ωB97M-V/SMD//B3LYP-D4 gives the reaction of the SiGe model cluster Si(GeH₃)₂(OH)-GeH₃ with HF₂⁻ and NH₄⁺ in water that breaks the Si–Ge bond (explicit solvation by 3 extra waters, 1 molar etchant in preassociated form, associative channel) (remark: this method missed its lab check; ωB97M-V's barriers for Ge and SiGe are far above those from measured etch rates) a gas-phase electronic part of the Gibbs energy barrier at 25 °C of -12.8 kJ/mol, a continuum solvation part of the Gibbs energy barrier at 25 °C of 4.7 kJ/mol, a zero-point part of the Gibbs energy barrier at 25 °C of 10.0 kJ/mol, a thermal enthalpy part of the Gibbs energy barrier at 25 °C of -2.4 kJ/mol and an entropic (-TΔS) part of the Gibbs energy barrier at 25 °C of 60.1 kJ/mol.

ωB97M-V/SMD//B3LYP-D4 predicts that the aqueous cleavage of the Ge-O bond of Ge(OH)3-OGe(OH)3 (a cluster model of GeO2) by H3PO4 (no further explicit waters, etchant at 1 mol/L, associative path) (remark: this method missed its lab check) has a gas-phase electronic part of the Gibbs energy barrier at 25 °C of 38.2 kJ/mol, a continuum solvation part of the Gibbs energy barrier at 25 °C of 8.4 kJ/mol, a zero-point part of the Gibbs energy barrier at 25 °C of -11.9 kJ/mol, a thermal enthalpy part of the Gibbs energy barrier at 25 °C of 1.0 kJ/mol and an entropic (-TΔS) part of the Gibbs energy barrier at 25 °C of -1.4 kJ/mol.

ωB97M-V/SMD//B3LYP-D4 predicts that HF₂⁻-induced Ge–Ge cleavage of Ge(GeH₃)(OH)₂-GeH₃ in water (cluster model for Ge) (cluster-continuum, 1 added explicit waters, etchant at 1 M, addition–elimination via an adduct) (remark: this method missed its lab check; with so few waters the barrier may be far off; ωB97M-V's barriers for Ge and SiGe are far above those from measured etch rates) has a gas-phase electronic part of the Gibbs energy barrier at 25 °C of -21.9 kJ/mol, a continuum solvation part of the Gibbs energy barrier at 25 °C of 100.2 kJ/mol, a zero-point part of the Gibbs energy barrier at 25 °C of -12.4 kJ/mol, a thermal enthalpy part of the Gibbs energy barrier at 25 °C of 1.4 kJ/mol and an entropic (-TΔS) part of the Gibbs energy barrier at 25 °C of 45.5 kJ/mol.

ωB97M-V/SMD//B3LYP-D4 gives the reaction in which H₂O₂ oxidizes the Si-Si bond of the silicon model cluster Si(SiH₃)(OH)₂-SiH₃ in water (stepwise oxidation mechanism, 6 additional explicit waters, etchant concentration 1 mol/L) (remark: this method missed its lab check) a gas-phase electronic part of the Gibbs energy barrier at 25 °C of 11.5 kJ/mol, a continuum solvation part of the Gibbs energy barrier at 25 °C of 18.6 kJ/mol, a zero-point part of the Gibbs energy barrier at 25 °C of 1.2 kJ/mol, a thermal enthalpy part of the Gibbs energy barrier at 25 °C of -2.5 kJ/mol and an entropic (-TΔS) part of the Gibbs energy barrier at 25 °C of 59.1 kJ/mol.

ωB97M-V/SMD//B3LYP-D4 gives the aqueous oxidation of the Si-Si bond of SiH(OH)-Si on an edge of a ten-atom cage cut from silicon and capped with H, as on a (100) face (a cluster model of silicon) by H2O2 with F⁻ (3 further explicit waters, etchant at 1 mol/L, its parts already together, multistep oxidation) (remark: this method missed its lab check) a gas-phase electronic part of the Gibbs energy barrier at 25 °C of -79.9 kJ/mol, a continuum solvation part of the Gibbs energy barrier at 25 °C of 85.9 kJ/mol, a zero-point part of the Gibbs energy barrier at 25 °C of -4.0 kJ/mol, a thermal enthalpy part of the Gibbs energy barrier at 25 °C of -0.7 kJ/mol and an entropic (-TΔS) part of the Gibbs energy barrier at 25 °C of 57.7 kJ/mol.

ωB97M-V/SMD//B3LYP-D4 predicts that the aqueous cleavage of the Si-O bond of Si(OH)3-OCH3 (a cluster model of deposited SiO2) by H3PO4 (3 further explicit waters, etchant at 1 mol/L, associative path) (remark: this method missed its lab check) has a gas-phase electronic part of the Gibbs energy barrier at 25 °C of -74.3 kJ/mol, a continuum solvation part of the Gibbs energy barrier at 25 °C of 72.5 kJ/mol, a zero-point part of the Gibbs energy barrier at 25 °C of 7.8 kJ/mol, a thermal enthalpy part of the Gibbs energy barrier at 25 °C of -6.0 kJ/mol and an entropic (-TΔS) part of the Gibbs energy barrier at 25 °C of 66.7 kJ/mol.

ωB97M-V/SMD//B3LYP-D4 gives the aqueous oxidation of the Si-Sb bond of SiF3-SbH2 (a cluster model of antimony-doped silicon) by peracetic acid (stepwise oxidation mechanism, 3 additional explicit waters, etchant concentration 1 mol/L) (remark: this method missed its lab check) a gas-phase electronic part of the Gibbs energy barrier at 25 °C of 47.5 kJ/mol, a continuum solvation part of the Gibbs energy barrier at 25 °C of -56.5 kJ/mol, a zero-point part of the Gibbs energy barrier at 25 °C of 2.7 kJ/mol, a thermal enthalpy part of the Gibbs energy barrier at 25 °C of -1.8 kJ/mol and an entropic (-TΔS) part of the Gibbs energy barrier at 25 °C of 58.1 kJ/mol.

ωB97M-V/SMD//B3LYP-D4 predicts that In–N bond cleavage in In(OH)F(H₂O)-NHIn(OH)₂(H₂O) (a cluster model of InN) by OH⁻ in aqueous solution (3 extra explicit H2O, [etchant] = 1 M, hydrolysis pathway) (remark: this method missed its lab check; the metal has fewer neighbors than in many solids, so may react far more easily than its film; the metal may hold too few waters; ωB97M-V's barriers on metals are below measured ones; forms with a further bridge, which can be much lower, were left out) has a gas-phase electronic part of the Gibbs energy barrier at 25 °C of 38.4 kJ/mol, a continuum solvation part of the Gibbs energy barrier at 25 °C of 28.3 kJ/mol, a zero-point part of the Gibbs energy barrier at 25 °C of 0.1 kJ/mol, a thermal enthalpy part of the Gibbs energy barrier at 25 °C of -2.0 kJ/mol and an entropic (-TΔS) part of the Gibbs energy barrier at 25 °C of 2.4 kJ/mol.

ωB97M-V/SMD//B3LYP-D4 gives the aqueous cleavage of the Zr-O bond of Zr(OH)3-OZr(OH)3 (a cluster model of ZrO2) by OH⁻ (2 further explicit waters, etchant at 1 mol/L, hydrolysis) (remark: this method missed its lab check; the metal has fewer neighbors than in many solids, so may react far more easily than its film; the metal may hold too few waters; ωB97M-V's barriers on metals are below measured ones; forms with a further bridge, which can be much lower, were left out) a gas-phase electronic part of the Gibbs energy barrier at 25 °C of 49.8 kJ/mol, a continuum solvation part of the Gibbs energy barrier at 25 °C of -8.8 kJ/mol, a zero-point part of the Gibbs energy barrier at 25 °C of 2.8 kJ/mol, a thermal enthalpy part of the Gibbs energy barrier at 25 °C of -4.0 kJ/mol and an entropic (-TΔS) part of the Gibbs energy barrier at 25 °C of 7.8 kJ/mol.

ωB97M-V/SMD//B3LYP-D4 gives the wet chemical oxidation of the Zn-S bond in ZnS (cluster model Zn(OH)(H₂O)₂-SH) by aqueous Br₂ (stepwise oxidation mechanism, 3 additional explicit waters, etchant concentration 1 mol/L) (remark: this method missed its lab check; the metal has fewer neighbors than in many solids, so may react far more easily than its film; the metal may hold too few waters; ωB97M-V's barriers on metals are below measured ones) a gas-phase electronic part of the Gibbs energy barrier at 25 °C of 102.8 kJ/mol, a continuum solvation part of the Gibbs energy barrier at 25 °C of -55.9 kJ/mol, a zero-point part of the Gibbs energy barrier at 25 °C of -0.1 kJ/mol, a thermal enthalpy part of the Gibbs energy barrier at 25 °C of -3.3 kJ/mol and an entropic (-TΔS) part of the Gibbs energy barrier at 25 °C of 6.5 kJ/mol.

ωB97M-V/SMD//B3LYP-D4 gives the Sn(OH)₃–OIn(OH)₂(H₂O) model cluster of an In-, Ga-, Zn- or Sn-containing oxide (e.g. IGZO, ITO) undergoing Sn–O bond cleavage by OH⁻ in water (3 extra explicit H2O, [etchant] = 1 M, hydrolysis pathway) (remark: this method missed its lab check; the metal has fewer neighbors than in many solids, so may react far more easily than its film; the metal may hold too few waters; ωB97M-V's barriers on metals are below measured ones; forms with a further bridge, which can be much lower, were left out) a gas-phase electronic part of the Gibbs energy barrier at 25 °C of 5.8 kJ/mol, a continuum solvation part of the Gibbs energy barrier at 25 °C of 33.3 kJ/mol, a zero-point part of the Gibbs energy barrier at 25 °C of 6.2 kJ/mol, a thermal enthalpy part of the Gibbs energy barrier at 25 °C of -5.0 kJ/mol and an entropic (-TΔS) part of the Gibbs energy barrier at 25 °C of 10.4 kJ/mol.

ωB97M-V/SMD//B3LYP-D4 gives the aqueous cleavage of the Si-O bond of Si(OH)3-OAl(OH)3⁻ (a cluster model of a silicate of Al) by water (helped by H3PO4) (3 additional explicit H₂O, etchant at 1 mol L⁻¹, associative reaction path) (remark: this method missed its lab check; the metal has fewer neighbors than in many solids, so may react far more easily than its film; the metal may hold too few waters; forms with a further bridge, which can be much lower, were left out) a gas-phase electronic part of the Gibbs energy barrier at 25 °C of 18.5 kJ/mol, a continuum solvation part of the Gibbs energy barrier at 25 °C of 49.3 kJ/mol, a zero-point part of the Gibbs energy barrier at 25 °C of 0.7 kJ/mol, a thermal enthalpy part of the Gibbs energy barrier at 25 °C of -4.8 kJ/mol and an entropic (-TΔS) part of the Gibbs energy barrier at 25 °C of 9.4 kJ/mol.

ωB97M-V/SMD//B3LYP-D4 gives SiF₃-SiH₃ + HF + H₃O⁺ (aqueous Si–Si cleavage, Si cluster model) (explicit solvation by 3 extra waters, 1 molar etchant in preassociated form, associative channel) (remark: this method missed its lab check) a gas-phase electronic part of the Gibbs energy barrier at 25 °C of 204.5 kJ/mol, a continuum solvation part of the Gibbs energy barrier at 25 °C of -135.3 kJ/mol, a zero-point part of the Gibbs energy barrier at 25 °C of 12.4 kJ/mol, a thermal enthalpy part of the Gibbs energy barrier at 25 °C of 0.0 kJ/mol and an entropic (-TΔS) part of the Gibbs energy barrier at 25 °C of 54.0 kJ/mol.

ωB97M-V/SMD//B3LYP-D4 gives the wet-etch step in which H₃PO₄ in water breaks the Si-O bond of the SiO₂ cluster model Si(OH)₂F-OSi(OH)₃ (cluster-continuum, 1 added explicit waters, etchant at 1 M, addition–elimination via an adduct) (remark: this method missed its lab check) a gas-phase electronic part of the Gibbs energy barrier at 25 °C of -38.9 kJ/mol, a continuum solvation part of the Gibbs energy barrier at 25 °C of 16.4 kJ/mol, a zero-point part of the Gibbs energy barrier at 25 °C of 13.3 kJ/mol, a thermal enthalpy part of the Gibbs energy barrier at 25 °C of -4.6 kJ/mol and an entropic (-TΔS) part of the Gibbs energy barrier at 25 °C of 64.8 kJ/mol.

ωB97M-V/SMD//B3LYP-D4 gives the aqueous cleavage of the Si-H bond of Si(SiH3)F2-H (a cluster model of silicon) by F⁻ with NH4⁺ (3 further explicit waters, etchant at 1 mol/L, its parts already together, associative path) (remark: this method missed its lab check) a gas-phase electronic part of the Gibbs energy barrier at 25 °C of 195.1 kJ/mol, a continuum solvation part of the Gibbs energy barrier at 25 °C of -103.3 kJ/mol, a zero-point part of the Gibbs energy barrier at 25 °C of -9.6 kJ/mol, a thermal enthalpy part of the Gibbs energy barrier at 25 °C of -6.6 kJ/mol and an entropic (-TΔS) part of the Gibbs energy barrier at 25 °C of 14.0 kJ/mol.

ωB97M-V/SMD//B3LYP-D4 predicts that the aqueous cleavage of the Si-O bond of Si(OH)3-OAs(OH)2 (a cluster model of arsenic-doped oxide) by F⁻ with NH4⁺ (explicit solvation by 3 extra waters, 1 molar etchant in preassociated form, associative channel) (remark: this method missed its lab check) has a gas-phase electronic part of the Gibbs energy barrier at 25 °C of -75.7 kJ/mol, a continuum solvation part of the Gibbs energy barrier at 25 °C of 46.1 kJ/mol, a zero-point part of the Gibbs energy barrier at 25 °C of 15.9 kJ/mol, a thermal enthalpy part of the Gibbs energy barrier at 25 °C of -4.1 kJ/mol and an entropic (-TΔS) part of the Gibbs energy barrier at 25 °C of 64.3 kJ/mol.

ωB97M-V/SMD//B3LYP-D4 gives NH₃-mediated In–P bond hydrolysis in In(OH)₂(H₂O)–PH₂ (InP cluster model) in water (3 extra explicit H2O, [etchant] = 1 M, hydrolysis pathway) (remark: this method missed its lab check; the metal has fewer neighbors than in many solids, so may react far more easily than its film; the metal may hold too few waters; ωB97M-V's barriers on metals are below measured ones) a gas-phase electronic part of the Gibbs energy barrier at 25 °C of 133.2 kJ/mol, a continuum solvation part of the Gibbs energy barrier at 25 °C of -8.7 kJ/mol, a thermal enthalpy part of the Gibbs energy barrier at 25 °C of 1.8 kJ/mol and an entropic (-TΔS) part of the Gibbs energy barrier at 25 °C of -4.4 kJ/mol.

ωB97M-V/SMD//B3LYP-D4 predicts that Sc–O bond cleavage in ScCl₂(H₂O)-OSc(OH)₂(H₂O) (a cluster model of Sc₂O₃) by HF₂⁻ in aqueous solution (plus 3 explicit H2O, etchant conc. 1 M, route beginning with attachment of the incoming group to the metal) (remark: this method missed its lab check; the metal has fewer neighbors than in many solids, so may react far more easily than its film; the metal may hold too few waters; ωB97M-V's barriers on metals are below measured ones; forms with a further bridge, which can be much lower, were left out) has a gas-phase electronic part of the Gibbs energy barrier at 25 °C of -13.9 kJ/mol, a continuum solvation part of the Gibbs energy barrier at 25 °C of 70.7 kJ/mol, a zero-point part of the Gibbs energy barrier at 25 °C of -3.0 kJ/mol, a thermal enthalpy part of the Gibbs energy barrier at 25 °C of -2.0 kJ/mol and an entropic (-TΔS) part of the Gibbs energy barrier at 25 °C of 3.1 kJ/mol.

ωB97M-V/SMD//B3LYP-D4 gives the SiH₃-SiH₃ silicon cluster model with its Si-Si bond oxidized by H₂O₂ in aqueous solution (stepwise oxidation mechanism, 2 additional explicit waters, etchant concentration 1 mol/L) (remark: this method missed its lab check) a gas-phase electronic part of the Gibbs energy barrier at 25 °C of 128.1 kJ/mol, a continuum solvation part of the Gibbs energy barrier at 25 °C of -51.5 kJ/mol, a zero-point part of the Gibbs energy barrier at 25 °C of 0.6 kJ/mol, a thermal enthalpy part of the Gibbs energy barrier at 25 °C of 2.0 kJ/mol and an entropic (-TΔS) part of the Gibbs energy barrier at 25 °C of 38.8 kJ/mol.

ωB97M-V/SMD//B3LYP-D4 predicts that the splitting of the silicon model compound Si(SiH₃)F₂-SiH₃ at the Si-Si bond by the F⁻ anion in water (4 additional explicit H₂O, etchant at 1 mol L⁻¹, associative reaction path) (remark: this method missed its lab check) has a gas-phase electronic part of the Gibbs energy barrier at 25 °C of 126.7 kJ/mol, a continuum solvation part of the Gibbs energy barrier at 25 °C of -42.6 kJ/mol, a zero-point part of the Gibbs energy barrier at 25 °C of -23.2 kJ/mol, a thermal enthalpy part of the Gibbs energy barrier at 25 °C of -1.7 kJ/mol and an entropic (-TΔS) part of the Gibbs energy barrier at 25 °C of 2.3 kJ/mol.

ωB97M-V/SMD//B3LYP-D4 gives the aqueous oxidation of the Si-H bond of SiH3-H by H2O2 with NH3 (3 further explicit waters, etchant at 1 mol/L, its parts already together, multistep oxidation) (remark: this method missed its lab check) a gas-phase electronic part of the Gibbs energy barrier at 25 °C of 96.5 kJ/mol, a continuum solvation part of the Gibbs energy barrier at 25 °C of -34.1 kJ/mol, a zero-point part of the Gibbs energy barrier at 25 °C of 6.8 kJ/mol, a thermal enthalpy part of the Gibbs energy barrier at 25 °C of -2.0 kJ/mol and an entropic (-TΔS) part of the Gibbs energy barrier at 25 °C of 44.8 kJ/mol.

ωB97M-V/SMD//B3LYP-D4 predicts that the aqueous cleavage of the Si-O bond of SiF-O at a corner of the prism Si₆O₉, on the edge between its two triangles, whose other corners bear H (a cluster model of SiO₂) by H₃PO₄ (3 additional explicit H₂O, etchant at 1 mol L⁻¹, associative reaction path) (remark: this method missed its lab check; the vibrations don't confirm a saddle) has a gas-phase electronic part of the Gibbs energy barrier at 25 °C of -87.0 kJ/mol, a continuum solvation part of the Gibbs energy barrier at 25 °C of 84.1 kJ/mol, a zero-point part of the Gibbs energy barrier at 25 °C of 7.0 kJ/mol, a thermal enthalpy part of the Gibbs energy barrier at 25 °C of -2.6 kJ/mol and an entropic (-TΔS) part of the Gibbs energy barrier at 25 °C of 65.4 kJ/mol.

ωB97M-V/SMD//B3LYP-D4 gives the aqueous cleavage of the Hf-O bond of Hf(OH)₃-OAl(OH)₂(H₂O) (a cluster model of doped or mixed HfO₂) by HCl (adduct-free direct pathway, 1 M etchant as a preformed complex, 3 added explicit waters) (remark: this method missed its lab check; the metal has fewer neighbors than in many solids, so may react far more easily than its film; the metal may hold too few waters; ωB97M-V's barriers on metals are below measured ones; forms with a further bridge, which can be much lower, were left out) a gas-phase electronic part of the Gibbs energy barrier at 25 °C of 21.1 kJ/mol, a continuum solvation part of the Gibbs energy barrier at 25 °C of 18.6 kJ/mol, a zero-point part of the Gibbs energy barrier at 25 °C of 4.2 kJ/mol, a thermal enthalpy part of the Gibbs energy barrier at 25 °C of -5.9 kJ/mol and an entropic (-TΔS) part of the Gibbs energy barrier at 25 °C of 13.7 kJ/mol.

ωB97M-V/SMD//B3LYP-D4 predicts that the aqueous cleavage of the Si-Si bond of SiF3-SiH2PH2 (a cluster model of phosphorus-doped silicon) by HF (3 additional explicit H₂O, etchant at 1 mol L⁻¹, associative reaction path) (remark: this method missed its lab check) has a gas-phase electronic part of the Gibbs energy barrier at 25 °C of 189.7 kJ/mol, a continuum solvation part of the Gibbs energy barrier at 25 °C of -148.3 kJ/mol, a zero-point part of the Gibbs energy barrier at 25 °C of 7.3 kJ/mol, a thermal enthalpy part of the Gibbs energy barrier at 25 °C of -3.3 kJ/mol and an entropic (-TΔS) part of the Gibbs energy barrier at 25 °C of 59.5 kJ/mol.

ωB97M-V/SMD//B3LYP-D4 predicts that the aqueous cleavage of the Si-N bond of Si(OPO(OH)2)(OH)2-NHSiH3 (a cluster model of nitride in phosphoric acid) by HF with HCl (explicit solvation by 3 extra waters, 1 molar etchant in preassociated form, associative channel) (remark: this method missed its lab check; ωB97M-V's Si-N barriers are far below those from measured etch rates) has a gas-phase electronic part of the Gibbs energy barrier at 25 °C of 25.4 kJ/mol, a continuum solvation part of the Gibbs energy barrier at 25 °C of -0.3 kJ/mol, a zero-point part of the Gibbs energy barrier at 25 °C of -4.8 kJ/mol, a thermal enthalpy part of the Gibbs energy barrier at 25 °C of 0.1 kJ/mol and an entropic (-TΔS) part of the Gibbs energy barrier at 25 °C of -1.1 kJ/mol.

ωB97M-V/SMD//B3LYP-D4 predicts that the aqueous cleavage of the Si-O bond of SiH2(SiH3)-OH (a cluster model of silicon) by acid hydrolysis with H3O⁺ (3 additional explicit H₂O, etchant at 1 mol L⁻¹, associative reaction path) (remark: this method missed its lab check; probably too high, as the hydronium must stay beside the bond) has a gas-phase electronic part of the Gibbs energy barrier at 25 °C of -52.9 kJ/mol, a continuum solvation part of the Gibbs energy barrier at 25 °C of 40.4 kJ/mol, a zero-point part of the Gibbs energy barrier at 25 °C of 11.6 kJ/mol, a thermal enthalpy part of the Gibbs energy barrier at 25 °C of -0.5 kJ/mol and an entropic (-TΔS) part of the Gibbs energy barrier at 25 °C of 50.0 kJ/mol.

ωB97M-V/SMD//B3LYP-D4 gives the aqueous cleavage of the Ga-O bond of GaCl2(H2O)-OGa(OH)2(H2O) (a cluster model of Ga2O3) by H3PO4 (3 further explicit waters, etchant at 1 mol/L, a path on which the metal first binds the new group) (remark: this method missed its lab check; a structure keeps a stray imaginary mode; the metal has fewer neighbors than in many solids, so may react far more easily than its film; the metal may hold too few waters; ωB97M-V's barriers on metals are below measured ones; forms with a further bridge, which can be much lower, were left out) a gas-phase electronic part of the Gibbs energy barrier at 25 °C of 47.1 kJ/mol, a continuum solvation part of the Gibbs energy barrier at 25 °C of -13.5 kJ/mol, a zero-point part of the Gibbs energy barrier at 25 °C of -1.8 kJ/mol, a thermal enthalpy part of the Gibbs energy barrier at 25 °C of -2.3 kJ/mol and an entropic (-TΔS) part of the Gibbs energy barrier at 25 °C of 5.3 kJ/mol.

ωB97M-V/SMD//B3LYP-D4 gives the cleavage of the SiH₂-Si backbond by NH₂O⁻ in water on an edge of the H-capped Si10 cage model of Si(100) (3 additional explicit H₂O, etchant at 1 mol L⁻¹, associative reaction path) (remark: this method missed its lab check) a gas-phase electronic part of the Gibbs energy barrier at 25 °C of 37.6 kJ/mol, a continuum solvation part of the Gibbs energy barrier at 25 °C of 14.9 kJ/mol, a zero-point part of the Gibbs energy barrier at 25 °C of -8.7 kJ/mol, a thermal enthalpy part of the Gibbs energy barrier at 25 °C of -4.7 kJ/mol and an entropic (-TΔS) part of the Gibbs energy barrier at 25 °C of 10.7 kJ/mol.

ωB97M-V/SMD//B3LYP-D4 gives Cd–S bond cleavage in Cd(OH)(H₂O)₂-SH (a cluster model of CdS) by OH⁻ in aqueous solution (3 extra explicit H2O, [etchant] = 1 M, hydrolysis pathway) (remark: this method missed its lab check; the metal has fewer neighbors than in many solids, so may react far more easily than its film; the metal may hold too few waters; ωB97M-V's barriers on metals are below measured ones) a gas-phase electronic part of the Gibbs energy barrier at 25 °C of 110.9 kJ/mol, a continuum solvation part of the Gibbs energy barrier at 25 °C of -42.9 kJ/mol, a zero-point part of the Gibbs energy barrier at 25 °C of -5.5 kJ/mol, a thermal enthalpy part of the Gibbs energy barrier at 25 °C of 0.8 kJ/mol and an entropic (-TΔS) part of the Gibbs energy barrier at 25 °C of -2.5 kJ/mol.

ωB97M-V/SMD//B3LYP-D4 gives Si–Ge bond cleavage in SiH(GeH₃)(OH)-GeH₃ (a cluster model of SiGe) by NH₂O⁻ in aqueous solution (3 additional explicit H₂O, etchant at 1 mol L⁻¹, associative reaction path) (remark: this method missed its lab check; ωB97M-V's barriers for Ge and SiGe are far above those from measured etch rates) a gas-phase electronic part of the Gibbs energy barrier at 25 °C of 18.3 kJ/mol, a continuum solvation part of the Gibbs energy barrier at 25 °C of 11.2 kJ/mol, a zero-point part of the Gibbs energy barrier at 25 °C of 0.0 kJ/mol, a thermal enthalpy part of the Gibbs energy barrier at 25 °C of -4.1 kJ/mol and an entropic (-TΔS) part of the Gibbs energy barrier at 25 °C of 11.8 kJ/mol.

ωB97M-V/SMD//B3LYP-D4 gives the Si(OH)₂-O Si-O bond of the ring Si(OH)₂O(SiH₂O)₂ (a strained SiO₂ cluster model) cleaved by HF with H₃PO₄ in water (explicit solvation by 3 extra waters, 1 molar etchant in preassociated form, associative channel) (remark: this method missed its lab check) a gas-phase electronic part of the Gibbs energy barrier at 25 °C of -37.2 kJ/mol, a continuum solvation part of the Gibbs energy barrier at 25 °C of 18.6 kJ/mol, a zero-point part of the Gibbs energy barrier at 25 °C of 11.9 kJ/mol, a thermal enthalpy part of the Gibbs energy barrier at 25 °C of -3.2 kJ/mol and an entropic (-TΔS) part of the Gibbs energy barrier at 25 °C of 62.4 kJ/mol.

ωB97M-V/SMD//B3LYP-D4 predicts that nucleophilic cleavage of the Si–Cl bond in Si(SiH₃)₃–Cl (a cluster model for Si following a halogen etch) by the F⁻ anion in aqueous media (4 additional explicit H₂O, etchant at 1 mol L⁻¹, associative reaction path) (remark: this method missed its lab check; rough, as its top isn't a saddle) has a gas-phase electronic part of the Gibbs energy barrier at 25 °C of -70.1 kJ/mol, a continuum solvation part of the Gibbs energy barrier at 25 °C of 38.2 kJ/mol, a zero-point part of the Gibbs energy barrier at 25 °C of 6.6 kJ/mol, a thermal enthalpy part of the Gibbs energy barrier at 25 °C of 0.8 kJ/mol and an entropic (-TΔS) part of the Gibbs energy barrier at 25 °C of 51.7 kJ/mol.